Calculated properties

| formula | space group | functional | Drude plasma energy (in the basal plane) [eV] | Drude plasma energy (along c) [eV] | resistivity times mean free path, ρλ (mean over directions) [10⁻¹⁶ Ω m²] | resistivity times mean free path, ρλ (in the basal plane) [10⁻¹⁶ Ω m²] | resistivity times mean free path, ρλ (along c) [10⁻¹⁶ Ω m²] | Poisson's ratio (Hill average) |
|---|---|---|---|---|---|---|---|---|
| ZrVGe2 | P4/mmm | DFT (PBEsol) | 2.997 | 3.376 | 15.61 | 16.97 | 13.46 | 0.368 |